Relaxed structures from a DFT study of Be on Al's site in Al2SbAs (P-4m2)

They can include metastable forms and reference structures, such as a clean host or a free molecule. Learned potentials proposed many of the starting structures, and made any amorphous part.

A periodic cell (Al23As12BeSb12, charge -1), relaxed in r2SCAN+rVV10 with forces of up to 0.17 eV/Å left:
48
Lattice="-4.1789 -8.3578 -5.9181 4.1789 -8.3578 5.9181 -8.3578 4.1789 5.9181" pbc="T T T"
As -6.132 -6.269 -3.066
As -2.22 -6.271 -3.071
As -2.097 -10.453 -2.952
Al -2.104 -8.311 -1.651
Al -2.099 -4.231 -1.651
Al -2.035 -12.532 -1.558
Al -6.258 -8.308 -1.648
Al -6.258 -4.229 -1.647
Sb -4.172 -12.543 0.003
Sb -8.34 -8.354 -0.013
Sb -4.18 -8.363 -0.01
Sb -0.021 -8.361 -0.011
Sb -8.343 -4.178 -0.02
Sb -4.179 -4.181 -0.011
Sb -0.016 -4.174 -0.011
Sb 0.004 -16.57 0.114
Sb 0.004 -12.681 0.115
Be -0.001 -14.625 1.588
Al 0.008 -10.485 1.563
Al -4.18 -10.448 1.599
Al -8.372 -6.261 1.59
Al -4.19 -6.273 1.591
Al 0.013 -6.267 1.595
Al -8.418 -2.097 1.603
Al -4.189 -2.088 1.587
Al -0.004 -2.049 1.564
As -6.291 -2.09 2.946
As -2.077 -10.455 2.955
As -6.266 -10.45 2.978
As 2.091 -10.443 2.969
As -6.281 -6.281 2.969
As -2.089 -6.27 2.956
As 2.099 -6.266 2.978
As -2.091 -2.083 2.953
Al -2.085 -8.366 4.317
Al -6.279 -4.177 4.314
Al -2.086 -4.172 4.314
Al -6.272 -0.002 4.318
Al -6.317 -12.538 4.365
Al -6.322 -8.363 4.361
Al 2.146 -8.36 4.36
Sb -4.181 -8.361 5.914
Sb 0.009 -8.344 5.92
Sb -4.179 -4.179 5.92
Al -4.175 -6.274 7.522
Al 0.053 -6.264 7.548
Al -4.172 -2.082 7.519
As -2.077 -6.26 8.887

A periodic cell (Al23As12BeSb12, atomic moments summing to 0.5 μB), relaxed in r2SCAN+rVV10 with forces of up to 0.12 eV/Å left:
48
Lattice="-4.1789 -8.3578 -5.9181 4.1789 -8.3578 5.9181 -8.3578 4.1789 5.9181" pbc="T T T"
As -2.092 -10.447 -2.952
As -6.158 -6.269 -3.04
As -2.21 -6.27 -3.049
Al -2.076 -12.543 -1.571
Al -6.265 -8.315 -1.628
Al -2.123 -8.317 -1.632
Al -6.26 -4.224 -1.624
Al -2.119 -4.222 -1.631
Sb -4.191 -8.361 -0.006
Sb -0.02 -8.378 -0.025
Sb -8.35 -4.181 -0.016
Sb -4.188 -4.184 0
Sb -0.017 -4.161 -0.025
Sb -0.002 -16.554 0.066
Sb -0.002 -12.698 0.063
Al 0 -10.496 1.613
Al -4.181 -10.449 1.596
Al -8.37 -6.265 1.587
Al -4.196 -6.275 1.597
Al -0.008 -6.268 1.616
Al -8.419 -2.098 1.6
Al -4.201 -2.086 1.59
Al -0.015 -2.041 1.613
Be -0.012 -14.626 1.683
As -2.091 -10.46 2.964
As -6.27 -10.449 2.959
As -6.288 -6.28 2.968
As -2.102 -6.272 2.963
As -6.301 -2.091 2.95
As -2.109 -2.081 2.961
Al -6.29 -12.529 4.343
Al -6.294 -8.37 4.341
Al -2.091 -8.365 4.325
Al 2.105 -8.351 4.347
Al -6.27 -4.178 4.31
Al -2.094 -4.174 4.323
Al -6.266 0.001 4.31
Sb -4.185 -8.365 5.916
Sb -0.005 -8.346 5.92
Sb -4.187 -4.179 5.917
Sb -0.006 -4.183 5.918
Sb -4.173 0.007 5.902
Al -4.17 -6.273 7.51
Al 0.044 -6.262 7.543
Al -4.174 -2.081 7.504
As -6.257 -6.271 8.887
As -2.083 -6.258 8.884
As -6.266 -2.089 8.873

A periodic cell (Al47As24BeSb24, atomic moments summing to 0.5 μB), relaxed in r2SCAN+rVV10 with forces of up to 0.10 eV/Å left:
96
Lattice="0 8.3578 11.8363 8.3578 -12.5367 0 8.3578 12.5367 0" pbc="T T T"
Sb 4.174 -4.178 0.005
Sb 8.354 -4.217 0.01
Sb 12.531 -4.178 0.004
Sb 4.169 0.008 0.002
Sb 8.354 -0.008 0.003
Sb 12.537 0.007 0.003
Sb 4.168 4.173 0.003
Sb 8.354 4.189 0.006
Sb 12.539 4.17 0.003
Sb 8.355 8.4 0.01
Sb 8.352 -12.372 0.085
Sb 8.352 -8.52 0.087
Al 8.359 -6.346 1.589
Al 4.173 -2.083 1.597
Al 8.358 -2.11 1.607
Al 12.543 -2.083 1.6
Al 4.117 2.09 1.622
Al 8.358 2.09 1.611
Al 12.599 2.087 1.623
Al 4.173 6.262 1.599
Al 8.359 6.289 1.607
Al 12.545 6.26 1.598
Al 8.358 10.525 1.586
Be 8.358 -10.448 1.664
As 1.967 2.091 2.88
As 14.748 2.089 2.877
As 6.274 -6.287 2.964
As 10.441 -6.288 2.964
As 6.263 -2.094 2.963
As 10.449 -2.095 2.964
As 6.246 2.09 2.953
As 10.466 2.088 2.952
As 6.265 6.271 2.963
As 10.449 6.271 2.963
As 6.273 10.464 2.962
As 10.44 10.465 2.962
Al 6.268 -4.192 4.322
Al 10.443 -4.192 4.323
Al 2.074 0.049 4.295
Al 6.259 0.002 4.324
Al 10.449 0.003 4.326
Al 14.635 0.049 4.295
Al 2.076 4.128 4.301
Al 14.635 4.127 4.298
Al 6.26 4.173 4.328
Al 10.452 4.173 4.326
Al 6.268 8.366 4.322
Al 10.443 8.366 4.319
Sb 8.354 -4.181 5.923
Sb 4.159 0.006 5.909
Sb 8.352 0.004 5.915
Sb 12.548 0.004 5.91
Sb 4.161 4.175 5.919
Sb 8.356 4.179 5.916
Sb 12.547 4.173 5.918
Sb 16.711 4.178 5.918
Sb 4.176 8.36 5.917
Sb 8.355 8.361 5.922
Sb 12.531 8.359 5.916
Sb 8.352 12.544 5.916
Al 8.36 -6.275 7.527
Al 8.358 -2.086 7.524
Al 4.188 2.082 7.526
Al 8.358 2.089 7.525
Al 12.529 2.083 7.526
Al 4.17 6.269 7.521
Al 8.358 6.263 7.522
Al 12.549 6.268 7.519
Al 4.178 10.453 7.517
Al 8.359 10.456 7.521
Al 12.539 10.451 7.515
Al 8.359 14.629 7.523
As 6.265 -2.089 8.881
As 10.447 -2.087 8.882
As 6.274 2.076 8.896
As 10.438 2.075 8.894
As 2.083 6.281 8.897
As 6.264 6.263 8.882
As 10.45 6.262 8.879
As 14.632 6.28 8.895
As 6.268 10.447 8.881
As 10.447 10.446 8.882
As 6.265 14.628 8.886
As 10.449 14.627 8.887
Al 2.085 4.183 10.247
Al 6.268 4.17 10.248
Al 10.441 4.169 10.246
Al 14.626 4.184 10.249
Al 6.259 8.355 10.248
Al 10.451 8.353 10.247
Al 6.307 -0.016 10.28
Al 10.402 -0.015 10.282
Al 2.046 8.372 10.28
Al 14.663 8.37 10.28
Al 6.26 12.537 10.251
Al 10.451 12.535 10.251

A periodic cell (Al47As24BeSb24, charge -1), relaxed in r2SCAN+rVV10:
96
Lattice="0 8.3578 11.8363 8.3578 -12.5367 0 8.3578 12.5367 0" pbc="T T T"
Sb 4.179 -4.181 0.002
Sb 8.359 -4.204 0.005
Sb 12.538 -4.18 0.003
Sb 8.359 -0.003 0
Sb 8.358 4.184 0.004
Sb 8.359 8.382 0.006
Sb 8.358 -12.383 0.099
Sb 8.36 -8.509 0.098
Be 8.357 -10.446 1.608
Al 8.359 -6.331 1.566
Al 4.173 -2.083 1.593
Al 8.359 -2.101 1.593
Al 12.545 -2.082 1.595
Al 4.122 2.088 1.615
Al 8.359 2.091 1.601
Al 12.595 2.087 1.614
Al 4.172 6.259 1.594
Al 8.359 6.282 1.596
Al 12.546 6.259 1.594
Al 8.359 10.511 1.563
As 1.975 2.09 2.868
As 14.74 2.09 2.869
As 6.276 -6.278 2.958
As 10.441 -6.279 2.958
As 6.267 -2.091 2.958
As 10.449 -2.091 2.958
As 6.252 2.091 2.951
As 10.465 2.091 2.952
As 6.266 6.272 2.96
As 10.451 6.271 2.959
As 6.276 10.457 2.956
As 10.441 10.458 2.956
Al 6.274 -4.188 4.318
Al 10.443 -4.188 4.318
Al 2.076 0.05 4.28
Al 6.263 0.004 4.322
Al 10.453 0.004 4.324
Al 14.64 0.049 4.281
Al 2.077 4.129 4.282
Al 14.64 4.129 4.284
Al 6.261 4.177 4.324
Al 10.454 4.177 4.324
Al 6.269 8.369 4.318
Al 10.448 8.369 4.317
Sb 8.36 -8.356 5.91
Sb 8.359 -4.177 5.923
Sb 4.16 0.004 5.903
Sb 8.358 -0.001 5.916
Sb 12.556 0.005 5.904
Sb 4.161 4.175 5.909
Sb 8.358 4.178 5.917
Sb 12.556 4.174 5.908
Sb 4.178 8.36 5.914
Sb 8.359 8.363 5.918
Sb 12.54 8.36 5.915
Sb 8.359 12.537 5.907
Al 8.358 -6.274 7.516
Al 8.359 -2.087 7.525
Al 4.189 2.086 7.515
Al 8.358 2.089 7.519
Al 12.527 2.086 7.515
Al 4.166 6.267 7.512
Al 8.359 6.271 7.513
Al 12.552 6.267 7.511
Al 4.172 10.454 7.512
Al 8.359 10.457 7.512
Al 12.546 10.454 7.513
Al 8.359 14.626 7.505
As 6.27 -2.087 8.889
As 10.447 -2.087 8.889
As 6.275 2.078 8.892
As 10.44 2.078 8.891
As 2.083 6.28 8.891
As 6.264 6.267 8.874
As 10.454 6.267 8.874
As 14.633 6.28 8.892
As 6.266 10.45 8.875
As 10.45 10.45 8.875
As 6.267 14.626 8.876
As 10.45 14.626 8.876
Al 2.087 4.181 10.241
Al 6.271 4.176 10.242
Al 10.446 4.176 10.242
Al 14.629 4.181 10.241
Al 6.264 8.359 10.242
Al 10.453 8.359 10.242
Al 6.263 12.538 10.246
Al 10.452 12.538 10.246
Al 6.321 -0.007 10.284
Al 10.396 -0.008 10.283
Al 2.038 8.367 10.283
Al 14.678 8.367 10.282
Sb 4.173 8.364 11.83
Sb 12.545 8.362 11.83
Sb 4.17 12.526 11.832
Sb 12.546 12.527 11.832

A periodic cell (Al23As12BeSb12, net moment 1 μB), relaxed in HSE06 with forces of up to 0.10 eV/Å left:
48
Lattice="-4.1789 -8.3578 -5.9181 4.1789 -8.3578 5.9181 -8.3578 4.1789 5.9181" pbc="T T T"
As -2.092 -10.445 -2.952
As -6.164 -6.268 -3.035
As -2.204 -6.27 -3.044
Al -2.083 -12.545 -1.576
Al -6.265 -8.312 -1.621
Al -2.123 -8.318 -1.63
Al -6.266 -4.226 -1.617
Al -2.119 -4.221 -1.628
Sb -8.354 -8.352 -0.01
Sb -4.187 -8.36 -0.001
Sb -0.021 -8.386 -0.024
Sb -8.355 -4.176 -0.008
Sb -4.187 -4.182 0.001
Sb -0.017 -4.152 -0.023
Sb -0.001 -16.54 0.053
Sb -0.002 -12.711 0.051
Al -0.002 -10.505 1.62
Al -4.179 -10.449 1.588
Al -8.371 -6.263 1.583
Al -4.197 -6.273 1.592
Al -0.009 -6.268 1.614
Al -8.417 -2.096 1.6
Al -4.199 -2.088 1.586
Al -0.015 -2.032 1.619
Be -0.012 -14.626 1.699
As -6.298 -2.089 2.95
As -2.093 -10.464 2.966
As 2.098 -10.452 2.97
As -6.268 -10.45 2.954
As -6.29 -6.28 2.966
As -2.102 -6.272 2.96
As -2.108 -2.075 2.963
Al -6.284 -12.529 4.336
Al -6.286 -8.373 4.335
Al -2.09 -8.366 4.326
Al 2.098 -8.35 4.344
Al -6.269 -4.178 4.309
Al -2.092 -4.174 4.321
Al -6.264 0.003 4.31
Sb -4.183 -8.365 5.92
Sb -0.003 -8.347 5.926
Sb -4.185 -4.181 5.918
Sb -0.004 -4.185 5.921
Al -4.173 -6.273 7.508
Al 0.044 -6.263 7.538
Al -4.176 -2.084 7.501
As -2.084 -6.26 8.879
As -6.269 -2.09 8.871

A periodic cell (Al23As12BeSb12, charge -1), relaxed in HSE06:
48
Lattice="-4.1789 -8.3578 -5.9181 4.1789 -8.3578 5.9181 -8.3578 4.1789 5.9181" pbc="T T T"
As -6.141 -6.27 -3.056
As -2.216 -6.272 -3.063
As -2.093 -10.455 -2.951
Al -2.038 -12.536 -1.555
Al -6.255 -8.313 -1.642
Al -2.104 -8.314 -1.645
Al -6.256 -4.226 -1.64
Al -2.1 -4.227 -1.646
Sb -4.172 -12.54 0.002
Sb -8.342 -8.351 -0.016
Sb -4.179 -8.361 -0.009
Sb -0.019 -8.364 -0.012
Sb -8.344 -4.181 -0.02
Sb -4.178 -4.184 -0.009
Sb -0.017 -4.172 -0.013
Sb 0.005 -16.579 0.109
Sb 0.004 -12.673 0.109
Be -0.004 -14.625 1.583
Al 0.008 -10.485 1.564
Al -4.18 -10.446 1.593
Al -8.37 -6.261 1.586
Al -4.191 -6.274 1.588
Al 0.009 -6.267 1.587
Al -8.419 -2.098 1.599
Al -4.189 -2.09 1.582
Al -0.003 -2.05 1.563
As -6.291 -2.091 2.948
As -2.08 -10.453 2.955
As -6.267 -10.448 2.974
As 2.097 -10.441 2.969
As -6.282 -6.28 2.971
As -2.09 -6.269 2.956
As 2.097 -6.267 2.971
As -2.092 -2.087 2.954
Al -2.086 -8.364 4.322
Al -6.278 -4.177 4.32
Al -2.086 -4.173 4.322
Al -6.272 -0.001 4.322
Al -6.313 -12.535 4.367
Al -6.317 -8.364 4.365
Al 2.143 -8.357 4.364
Sb -4.18 -8.363 5.916
Sb 0.006 -8.347 5.921
Sb -4.181 -4.179 5.92
Al -4.171 -6.275 7.515
Al 0.053 -6.262 7.539
Al -4.173 -2.081 7.511
As -2.075 -6.26 8.888

A periodic cell (Al23As12BeSb12, net moment 1 μB), relaxed in DD-RSH-CAM:
48
Lattice="-4.1789 -8.3578 -5.9181 4.1789 -8.3578 5.9181 -8.3578 4.1789 5.9181" pbc="T T T"
As -2.094 -10.445 -2.952
As -6.164 -6.268 -3.036
As -2.204 -6.27 -3.045
Al -2.08 -12.545 -1.577
Al -6.266 -8.313 -1.623
Al -2.122 -8.318 -1.631
Al -6.266 -4.226 -1.619
Al -2.118 -4.221 -1.63
Sb -8.354 -8.352 -0.009
Sb -4.187 -8.36 -0.002
Sb -0.021 -8.385 -0.024
Sb -8.355 -4.176 -0.009
Sb -4.187 -4.182 0
Sb -0.017 -4.153 -0.023
Sb -0.001 -16.541 0.056
Sb -0.002 -12.71 0.054
Al -0.002 -10.504 1.618
Al -4.179 -10.45 1.59
Al -8.372 -6.263 1.584
Al -4.197 -6.273 1.593
Al -0.008 -6.268 1.615
Al -8.417 -2.096 1.601
Al -4.199 -2.088 1.587
Al -0.015 -2.032 1.617
Be -0.012 -14.626 1.699
As -6.298 -2.089 2.95
As -2.092 -10.464 2.966
As 2.097 -10.452 2.97
As -6.268 -10.45 2.955
As -6.29 -6.28 2.966
As -2.102 -6.272 2.961
As -2.107 -2.075 2.963
Al -6.287 -12.53 4.336
Al -6.289 -8.372 4.335
Al -2.09 -8.366 4.325
Al 2.101 -8.351 4.344
Al -6.27 -4.178 4.308
Al -2.092 -4.174 4.32
Al -6.265 0.002 4.309
Sb -4.184 -8.365 5.92
Sb -0.002 -8.347 5.925
Sb -4.186 -4.181 5.918
Sb -0.004 -4.185 5.92
Al -4.174 -6.274 7.51
Al 0.044 -6.263 7.539
Al -4.176 -2.084 7.503
As -2.083 -6.26 8.879
As -6.269 -2.09 8.873

A periodic cell (Al23As12BeSb12, charge -1), relaxed in DD-RSH-CAM:
48
Lattice="-4.1789 -8.3578 -5.9181 4.1789 -8.3578 5.9181 -8.3578 4.1789 5.9181" pbc="T T T"
As -6.141 -6.27 -3.056
As -2.216 -6.272 -3.064
As -2.094 -10.455 -2.951
Al -2.037 -12.535 -1.556
Al -6.256 -8.313 -1.643
Al -2.104 -8.314 -1.646
Al -6.256 -4.226 -1.641
Al -2.1 -4.227 -1.647
Sb -4.171 -12.54 0.002
Sb -8.341 -8.351 -0.016
Sb -4.179 -8.361 -0.009
Sb -0.02 -8.364 -0.012
Sb -8.343 -4.18 -0.02
Sb -4.178 -4.183 -0.009
Sb -0.018 -4.172 -0.013
Sb 0.005 -16.577 0.11
Sb 0.004 -12.674 0.11
Be -0.004 -14.625 1.586
Al 0.008 -10.485 1.564
Al -4.181 -10.446 1.594
Al -8.37 -6.261 1.586
Al -4.191 -6.274 1.589
Al 0.01 -6.267 1.588
Al -8.418 -2.098 1.599
Al -4.189 -2.09 1.583
Al -0.003 -2.051 1.563
As -6.291 -2.091 2.948
As -2.08 -10.453 2.955
As -6.267 -10.448 2.974
As 2.096 -10.441 2.969
As -6.282 -6.28 2.971
As -2.09 -6.269 2.956
As 2.097 -6.267 2.972
As -2.092 -2.087 2.954
Al -2.086 -8.364 4.321
Al -6.278 -4.177 4.319
Al -2.086 -4.174 4.321
Al -6.272 -0.002 4.321
Al -6.314 -12.536 4.366
Al -6.318 -8.364 4.364
Al 2.144 -8.357 4.363
Sb -4.18 -8.363 5.916
Sb 0.007 -8.346 5.921
Sb -4.181 -4.179 5.92
Al -4.171 -6.275 7.516
Al 0.052 -6.262 7.54
Al -4.173 -2.081 7.512
As -2.075 -6.26 8.888
